In2Se in P63/mmc, (0001) surface, 16.9 Å film
functional: HSEsol+SOC
work function φ: 3.5 eV

RhPd (11-20) in P3m1, #156, film thickness 6.8 Å
functional: GGA-PBEsol
surface energy σ: 2.3 J m-2

Hf4Zr2TiN7 in R3m, C substituting for N (site 4 of 7), 14.3% C
functional: DFT-LDA
electronic density of states near the Fermi level (within about 0.4 eV): 0.312 states/eV per atom

In<sub>3</sub>S<sub>4</sub> in I4<sub>1</sub>/amd, #141, cadmium dopant on an indium site (6-fold site), substitution level 1/12
functional: HSE
remark: doubtful: it includes the strain energy of another functional's geometry
substitution energy E<sub>sub</sub>: -1.0 eV

SnGe<sub>2</sub>SSe<sub>5</sub> in Cm, #8
functional: r2SCAN+D3(BJ)
average distance from Sn to its 6 nearest neighbors: 2.664 Å
average distance from Ge to its 6 nearest neighbors: 2.543 Å

BaAuAs in Cmcm, #63
functional: HSE
calculated energy gap: 0.0 eV

K<sub>2</sub>MgGeS<sub>4</sub> (100) in C2, #5, film thickness 7.1 Å
functional: HISS+SOC
ionization potential (IP): 5.7 eV

VMo<sub>2</sub>TaS<sub>8</sub> in P-6m2, #187
functional: r2SCAN+D3(BJ)
electronic density of states near the Fermi level (within about 0.4 eV): 0.217 states/eV per atom
near-E<sub>F</sub> spin polarization: -24.12 %
maximum atom-resolved spin moment: 1.098 μ_B